When Au substituting for Co in VCo3 [Pm-3m] (1 in 24) is calculated with PBEsol, the density of states within about 0.4 eV of the Fermi level is 0.980 states/eV per atom.

When Ge_O (site 2 of 2) in paramelaconite (Cu4O3) (doped with 8.33% germanium) is calculated with HSE12, the density of states within about 0.4 eV of the Fermi level is 0.000 states/eV per atom, the net spin moment of the cell is 6 μB and the largest spin moment on one atom is 0.760 μB.

We ran r2SCAN on Mo_V in Hf2Nb2VC5 [R3m] (1 out of 4) and found that its density of states within about 0.4 eV of the Fermi level is 0.296 states/eV per atom.

We ran PBEsol on neutral V_Te in Sr4SbTe3 [Pm-3m] (32-atom simulation cell) and found that its density of states within about 0.4 eV of the Fermi level is 0.423 states/eV per atom.

When neutral Hf_Ru in Hf2RuGe2 [P4/mbm] (30-atom simulation cell) is calculated with rev-vdW-DF2, the density of states within about 0.4 eV of the Fermi level is 0.486 states/eV per atom.

We ran HSE06 on neutral V_Sr in SrAuBi [F-43m] (24-atom simulation cell) and found that its density of states within about 0.4 eV of the Fermi level is 0.307 states/eV per atom.

When Ca2Pd3Pt3Al4 [Cmmm] is calculated with PBEsol (remark: doubtful), the density of states within about 0.4 eV of the Fermi level is 0.269 states/eV per atom.

When K2BaTa3O9 [P-3m1] is calculated with MS0, the density of states within about 0.4 eV of the Fermi level is 0.146 states/eV per atom.

When Sn_Bi in Pd3Bi2MnO8 [P-1] (1 out of 4) is calculated with HSE06, the density of states within about 0.4 eV of the Fermi level is 0.087 states/eV per atom, the spin polarisation near the Fermi level is 45.47 %, the net spin moment of the cell is 5 μB and the largest spin moment on one atom is 2.807 μB.

We ran r2SCAN on Rh2PtNi [P4/mmm] and found that its density of states within about 0.4 eV of the Fermi level is 1.141 states/eV per atom, its spin polarisation near the Fermi level is -34.03 % and its largest spin moment on one atom is 1.020 μB.

When As substituting for Sn (5-fold site) in LaNiAuSn2 [Cmme] (1 in 12) is calculated with PBEsol, the density of states within about 0.4 eV of the Fermi level is 0.418 states/eV per atom.

When Pt_Al (site 4 of 5) in TiAl3 (titanium trialuminide) [I4/mmm] (doped with 8.33% platinum) is calculated with r2SCAN+rVV10, the density of states within about 0.4 eV of the Fermi level is 0.485 states/eV per atom.